Calculations on tetragonal Sc2FeIr4SiB2 (P4/mbm, #127) with r2SCAN yield a formation energy of -0.9 eV/atom.
With r²SCAN+U, we obtain for monoclinic LiNiRuO4 (P2/c, #13) a density of 5.19 g/cm³ and an energy above competing phases of 75 meV/atom.
Calculations on hexagonal BaPdSb (P63/mmc, #194) with r2SCAN yield a volume of 30 Å³/atom.
Calculations on trigonal Sr2PbS3 (P-3m1, #164) with an optimally tuned hybrid (PBE-based, with a spin-orbit correction) yield a computed excess of the least direct gap over the band gap, by the optimally tuned hybrid of 0.00 eV.
With r2SCAN, we obtain for tetragonal Na2ZnGeO4 (I-42m, #121) a magnetic moment of 0.0 μB/atom.
With r2SCAN, we obtain for CaBe3O4 (C2221) a formation energy of -3.0 eV/atom.
With r²SCAN+U, we obtain for rhombohedral Ni2RhTiO6 (R3, #146) a largest atomic moment of 1.61 μB, a magnetisation of 0.35 T, a size of the spin polarisation at Fermi level of 100 % and a lead of parallel spins over the best other order of 11 meV per magnetic atom.
Calculations on hexagonal LaPt2B (P6222, #180) with r2SCAN yield a shear modulus of 35 GPa and a Young's modulus of 97 GPa.
Calculations on monoclinic CsCoCl4 (C2/c, #15) with r²SCAN+U (remark: the magnetic order is undecided) yield a magnetic moment of 0.3 μB/atom.
With r2SCAN, we obtain for orthorhombic InOF (Cmmm, #65) a magnetic moment of 0.0 μB/atom.
When LaFeO3 (Pnma) is measured, the Néel temperature is 750 K (thermomagnetic analysis). Calculations on rhombohedral LaFeO3 (R-3c, #167) (transition: Néel) with r²SCAN+U fit to orders, Monte Carlo yield a Néel temperature by the fit to orders of 643 K.
With r2SCAN, we obtain for tetragonal SrAc2Sc2O7 (I4mm, #107) a volume of 15 Å³/atom.
Calculations on rhombohedral Ba2HfSnO6 (R-3m, #166) with r2SCAN yield a formation energy of -3.1 eV/atom.
Calculations on orthorhombic LuPaO4 (Pmmn, #59) with r2SCAN yield a magnetic moment of 0.0 μB/atom.
With HSE06, we obtain for AlSbI6 (C2/m) a computed least direct gap of 2.68 eV.
With PBE, we obtain for orthorhombic Ta2Nb2B3C (Cmcm, #63) a density of 10.73 g/cm³, an energy above competing phases of 19 meV/atom, a cohesive energy of 7.85 eV/atom and a states at Fermi level of 0.36 per eV per atom.